{"formula": "PdCoO2 delafossite", "case": "Rh substituting for Pd (RhPd), site fraction 1/7", "xc": "PBEsol", "density of states within about 0.4 eV of the Fermi level [states/eV per atom]": 0.400}
{"formula": "antiperovskite La3InN", "xc": "PBEsol", "calculated band gap [eV]": 0.0}
{"formula": "monoclinic NaLa2TlTe4", "sg": "P2/m", "case": "neutral interstitial La (La_i), supercell size: 32 atoms, reference: pure elements", "xc": "r²SCAN+SOC", "remark": "doubtful: it includes the strain energy of another functional's geometry", "defect formation energy [eV]": 0.3}
{"formula": "rhombohedral TaNb4C5", "sg": "R-3m", "case": "neutral missing C atom (VC) (site 2 of 3), supercell size: 40 atoms, reference: pure elements", "xc": "PBEsol", "defect formation energy [eV]": 0.3}
{"formula": "BaSe2S", "sg": "P-421m", "case": "(100) surface, 3.5 Å film", "xc": "HSE03", "electron affinity [eV]": 3.2}
{"formula": "TiMoSe4", "case": "nanosheet", "xc": "LDA", "density of states within about 0.4 eV of the Fermi level [states/eV per atom]": 0.649}
{"formula": "B5P2AsSb2", "sg": "C2", "case": "(100) surface, 11.5 Å film", "xc": "PET-MAD-S 1.6 (machine-learned potential)", "surface energy [J/m2]": 2.0}
{"formula": "rhombohedral Ti2AlC", "sg": "R-3m", "xc": "r2SCAN", "density of states within about 0.4 eV of the Fermi level [states/eV per atom]": 0.389}
{"formula": "SrNiSnPb2", "sg": "I4mm", "xc": "PBEsol", "energy of formation [eV/atom]": -0.3}
{"formula": "(001) cubic AmP surface", "sg": "Fm-3m", "case": "11.3 Å thin film", "xc": "PBEsol", "net moment [μB/atom]": 3.0}
{"formula": "monoclinic TaW3S2Se6", "sg": "Pm", "case": "neutral missing Se atom (VSe) (site 3 of 6), simulation box of 24 atoms", "xc": "rev-vdW-DF2", "remark": "doubtful: the average over energy may be far from the value at the Fermi level itself, and can even change the other way", "density of states within about 0.4 eV of the Fermi level [states/eV per atom]": 0.182}
{"formula": "NiAu2CuSn2", "sg": "Immm", "case": "(010) surface, 8.3 Å film", "xc": "PBEsol", "surface energy [J/m2]": 1.0}
{"formula": "(11-20) LiNbO3-type LiUO3 surface", "case": "5.4 Å thin film", "xc": "r2SCAN", "largest spin moment on one atom [μB]": 1.094}
{"formula": "monoclinic AlB6N7", "sg": "C2", "case": "neutral interstitial H (H_i), simulation box of 56 atoms", "xc": "PBEsol", "net spin moment of the cell [μB]": 1, "largest spin moment on one atom [μB]": 0.166}
{"formula": "trigonal Hf4ZrS10", "sg": "P-3m1", "case": "Ta substituting for Hf (TaHf) (site 2 of 2), site fraction 1/12", "xc": "HSE06+D3(BJ)", "remark": "doubtful", "net spin moment of the cell [μB]": 0.500, "largest spin moment on one atom [μB]": 0.214}
{"formula": "hexagonal Y3MnAl3Ge2", "sg": "P-62m", "case": "neutral missing Y atom (VY), simulation box of 27 atoms", "xc": "HSE06", "remark": "not the ground state", "density of states within about 0.4 eV of the Fermi level [states/eV per atom]": 0.345, "spin polarisation near the Fermi level [%]": -1.39, "largest spin moment on one atom [μB]": 3.987}
{"formula": "monoclinic NaZr3O6", "sg": "Cm", "xc": "r2SCAN", "energy of formation [eV/atom]": -3.3}
{"formula": "(11-20) hexagonal SrCuAs surface", "sg": "P6_3/mmc", "case": "4.2 Å thin film", "xc": "LDA", "remark": "doubtful: it includes the strain energy of another functional's geometry", "surface energy [J/m2]": 1.0}
{"formula": "monoclinic Na2ScSbS4", "sg": "P2/m", "xc": "MACE-MPA-0+D3(BJ) (machine-learned potential)", "volume [Å³/atom]": 21}
{"formula": "Cd2HgSSe2", "sg": "Cmc21", "case": "(110) surface, 12.8 Å film", "xc": "HSE06", "mean distance to the nearest neighbour [Å]": 2.549, "distance between the film's outermost nuclei [Å]": 11.10, "shortest distance between two atoms [Å]": 2.438}
{"formula": "A15 Cr3Rh", "xc": "r2SCAN", "lattice constant a [Å]": 4.593, "measured": "a = 4.673 Å (A15)"}
{"formula": "Li2HCl", "sg": "R-3m", "case": "(11-20) surface, 5.0 Å film", "xc": "r²SCAN+D3(BJ)", "remark": "doubtful: it includes the strain energy of another functional's geometry", "surface energy [J/m2]": 0.5}
{"formula": "Al3B3P4As2", "sg": "Cm", "case": "Ga substituting for B (next to 1 As and 3 P), 1 in 6", "xc": "r2SCAN", "substitution energy [eV]": -1.3}
{"formula": "MoVSe4", "sg": "Pm", "case": "sheet, 1 layer", "xc": "PBEsol+DMFT", "largest lasting moment of a d shell in the paramagnet [μB]": 0.458, "largest instantaneous moment of a d shell [μB]": 1.851, "mass enhancement of the quasiparticles": 1.364}